Computed values

Formula, Space group, Case, experiment, Theory, Remark, Result
trigonal MoTaN2, P3m1, -, -, PBEsol, -, density 10.29 g/cm³; mean distance to the nearest neighbour 1.958 Å; lattice constant a 3.074 Å; lattice constant c 6.015 Å; mean distance from the Mo site to its 4 nearest neighbours 2.031 Å
wurtzite CdTe, -, initially wurtzite, "CdTe (F-43m): Poisson's ratio 0.4, Debye temperature 160.8 K (from elastic constants, limit T to 0 K); CdTe (zincblende, F-43m): longitudinal speed of sound 3.35 km/s, transverse speed of sound 1.7 km/s (300 K)", PBE, -, elastic constant C33 61.82 GPa; elastic constant C44 11.01 GPa; Poisson's ratio (Hill average) 0.335; longitudinal speed of sound in a polycrystal 3.085 km/s; transverse speed of sound in a polycrystal 1.538 km/s; elastic Debye temperature 155.2 K
trigonal AlAgNF, P3m1, -, -, LDA, doubtful: it includes the strain energy of another functional's geometry, formation energy -0.44 eV/atom
monoclinic ordered W0.25Mo0.75S2, Pm, -, -, LDA, -, volume 17.2 Å³/atom
tetragonal HfSiTe, P4/nmm, "uniaxial strain ∥ [110]: +3%, transverse dimensions constant", -, PBE+D3(BJ), -, "density of states within about 0.2 eV of the Fermi level 0.176 states/eV per atom; energy relative to the unstrained cell 12.07 meV/atom; uniaxial stress, positive in tension 5.895 GPa"
Hf3ZrC2N2, Pm, -, -, PBE, -, density of states within about 0.2 eV of the Fermi level 0.248 states/eV per atom
monoclinic SiO2, C2/c, -, "SiO2 (amorphous): electron mass 0.5 m_e (film, tunnelling effective mass, thermally grown thin oxide, Fowler-Nordheim tunnelling)", GLLB-SC, -, electron effective mass 0.58 m_e
orthorhombic Al2Zn3Ge3N8, Cmm2, -, -, PET-OMAD-S (machine-learned potential), -, volume 11.3 Å³/atom